CaCu5-type Cu5Y [P6/mmm], (10-11) top surface, current along [-12-10], single crystal with fully diffuse surfaces by r2SCAN + a Boltzmann size-effect model (remark: not checked against measurements; its bulk resistivity comes from a calculation that missed its lab check) => resistivity of a 5 nm wide square wire at 295 K 31.5 μΩ-cm, resistivity of a 10 nm wide square wire at 295 K 22.6 μΩ-cm, resistivity of a 20 nm wide square wire at 295 K 17.5 μΩ-cm
MoNi3 intermetallic [Pmmn], (010) top surface, current along [100], single crystal with fully diffuse surfaces, with the a axis shorter than b by r2SCAN + a Boltzmann size-effect model (remark: not checked against measurements; its bulk resistivity comes from a calculation that missed its lab check) => resistivity of a 5 nm wide square wire at 295 K 98.0 μΩ-cm, resistivity of a 10 nm wide square wire at 295 K 69.3 μΩ-cm, resistivity of a 20 nm wide square wire at 295 K 55.7 μΩ-cm
MnP-type NiSi [Pnma], (001) top surface, current along [010], single crystal with fully diffuse surfaces by r2SCAN + a Boltzmann size-effect model (remark: not checked against measurements; its bulk resistivity comes from a calculation that missed its lab check) => resistivity of a 5 nm wide square wire at 295 K 34.0 μΩ-cm, resistivity of a 10 nm wide square wire at 295 K 21.8 μΩ-cm, resistivity of a 20 nm wide square wire at 295 K 15.4 μΩ-cm
Al4Ca intermetallic [I4/mmm], (100) top surface, current in that plane and perpendicular to [010], single crystal with fully diffuse surfaces by r2SCAN + a Boltzmann size-effect model (remark: not checked against measurements; its bulk resistivity comes from a calculation that missed its lab check) => resistivity of a 5 nm wide square wire at 295 K 148 μΩ-cm, resistivity of a 10 nm wide square wire at 295 K 97.0 μΩ-cm, resistivity of a 20 nm wide square wire at 295 K 71.6 μΩ-cm
palladium silicide [P-62m], averaged over orientations, single crystal with fully diffuse surfaces by RPBE + a Boltzmann size-effect model (remark: not checked against measurements; its bulk resistivity comes from a calculation that missed its lab check; the phonons aren't converged) => resistivity of a 5 nm wide square wire at 295 K 63.1 μΩ-cm, resistivity of a 10 nm wide square wire at 295 K 43.5 μΩ-cm, resistivity of a 20 nm wide square wire at 295 K 33.7 μΩ-cm, resistivity of a 50 nm wide square wire at 295 K 28.1 μΩ-cm
L21 CuRh2Sn, (110) top surface, current in that plane and perpendicular to [1-10], single crystal with fully diffuse surfaces by r2SCAN + a Boltzmann size-effect model (remark: not checked against measurements; its bulk resistivity comes from a calculation that missed its lab check) => resistivity of a 5 nm wide square wire at 295 K 37.3 μΩ-cm, resistivity of a 10 nm wide square wire at 295 K 21.8 μΩ-cm, resistivity of a 20 nm wide square wire at 295 K 13.5 μΩ-cm
B19 AuCd [Pmma], averaged over orientations, single crystal with fully diffuse surfaces by RPBE + a Boltzmann size-effect model (remark: not checked against measurements; its bulk resistivity comes from a calculation that missed its lab check) => resistivity of a 5 nm wide square wire at 295 K 29.4 μΩ-cm, resistivity of a 10 nm wide square wire at 295 K 19.8 μΩ-cm, resistivity of a 20 nm wide square wire at 295 K 14.9 μΩ-cm, resistivity of a 50 nm wide square wire at 295 K 12.2 μΩ-cm
C15 Mo2Zr [Fd-3m], averaged over orientations, single crystal with fully diffuse surfaces by PBEsol + a Boltzmann size-effect model (remark: not checked against measurements; its bulk resistivity comes from a calculation that missed its lab check) => resistivity of a 5 nm wide square wire at 295 K 34.8 μΩ-cm, resistivity of a 10 nm wide square wire at 295 K 23.5 μΩ-cm, resistivity of a 20 nm wide square wire at 295 K 17.8 μΩ-cm, resistivity of a 50 nm wide square wire at 295 K 14.5 μΩ-cm